First-principles data

| Formula | Space group | System | Theory | Vibrational energy ħω of F in the fixed host (lowest of three modes) [meV] | Vibrational energy ħω of F in the fixed host (middle of three modes) [meV] | Vibrational energy ħω of F in the fixed host (highest of three modes) [meV] |
|---|---|---|---|---|---|---|
| hexagonal Zr | P63/mmc, No. 194 | one fluorine atom captured by a single vacancy, F adjacent to 5 Zr | r2SCAN meta-GGA | 28 | 37 | 37 |